Calculated properties

We ran r2SCAN on Au3In (Pm-3m) and found that its mean density of states in a window of roughly ±0.4 eV centred on EF is 0.309 states/eV per atom and its frequency of the highest optical mode at Γ in the computed cell is 139.0 1/cm.
We ran SCAN on Ti2Mo2Se5Te3 (P3m1, #156) (+3% biaxial strain in the (0001) plane) and found that its mean density of states in a window of roughly ±0.4 eV centred on EF is 0.328 states/eV per atom.
When intermetallic Mg6TiNb2Pb3 (C2/m, #12) is calculated with HSE06, the mean density of states in a window of roughly ±0.4 eV centred on EF is 0.411 states/eV per atom and the formation energy referenced to the P4/mmm phases of Mg2TiPb and Mg2NbPb is -3.647 meV per atom.
We ran PBEsol on intermetallic ScTiCo2 (I4/mmm, #139) and found that its mean density of states in a window of roughly ±0.4 eV centred on EF is 0.768 states/eV per atom, its spin polarization near the Fermi level is 14.85 % and its largest on-site spin moment is 0.652 Bohr magnetons.
Experiment gives MnB2 (P6/mmm) an ordered moment of 2.6 μB (for Mn, 77 K). We ran r2SCAN on AlB2-type MnB2 and found that its mean density of states in a window of roughly ±0.4 eV centred on EF is 0.144 states/eV per atom and its largest on-site spin moment is 2.993 Bohr magnetons.
We ran PBEsol on intermetallic Cd3Pd3Zn2 (Immm, #71) and found that its mean density of states in a window of roughly ±0.4 eV centred on EF is 0.272 states/eV per atom, its polycrystalline shear modulus in the Voigt-Reuss-Hill approximation is 42.82 GPa, its Hill Young's modulus EH is 115.4 GPa, its frequency of the highest optical mode at Γ in the computed cell is 192.2 1/cm, its polycrystalline Poisson's ratio ν (Hill average) is 0.347 and its polycrystalline P-wave velocity is 4.219 km s⁻¹.
When In4B2As3Sb3 (P3m1, #156) is calculated with HSE06, the mean density of states in a window of roughly ±0.4 eV centred on EF is 0.083 states/eV per atom.
We ran PBEsol on tantalum niobium sulfide (TaNb5S6) (P-31m, #162) (+3% biaxial strain in the (0001) plane, other dimensions held) and found that its mean density of states in a window of roughly ±0.4 eV centred on EF is 0.639 states/eV per atom, its energy difference ΔE with respect to the unstrained lattice is 33.46 meV per atom and its ⟨σ∥⟩ (tension positive) is 11.08 GPa.
We ran HSE06 on Mg4Sc3Ag (Im-3m) and found that its mean density of states in a window of roughly ±0.4 eV centred on EF is 0.584 states/eV per atom.
When SnZr3STe7 (P3m1) (-3.6% biaxial strain in the (0001) plane, other dimensions held) is calculated with rVV10, the mean density of states in a window of roughly ±0.4 eV centred on EF is 0.458 states/eV per atom, the energy difference ΔE with respect to the unstrained lattice is 23.86 meV per atom and the ⟨σ∥⟩ (tension positive) is -3.438 GPa.
When MgPbGeO4 (Pmc21) (on the lattice of CdPbGeO4) is calculated with LDA, the mean density of states in a window of roughly ±0.4 eV centred on EF is 0.101 states/eV per atom.
When intermetallic PtSn4 (Ccce, #68) is calculated with N12, the mean density of states in a window of roughly ±0.4 eV centred on EF is 0.347 states/eV per atom.
We ran WC on intermetallic MnRh2In (R-3m, #166) and found that its mean density of states in a window of roughly ±0.4 eV centred on EF is 0.555 states/eV per atom and its largest on-site spin moment is 3.764 Bohr magnetons.
When Mg2Hg4S3Se3 (P2/m) is calculated with EV93, the mean density of states in a window of roughly ±0.4 eV centred on EF is 0.227 states/eV per atom.
We ran BLYP on niobium vanadium germanide (Nb4VGe) (Amm2, #38) and found that its mean density of states in a window of roughly ±0.4 eV centred on EF is 0.971 states/eV per atom.
When silver indium selenide (AgInSe2) (C2/m, #12) is calculated with PBEsol, the mean density of states in a window of roughly ±0.4 eV centred on EF is 0.361 states/eV per atom.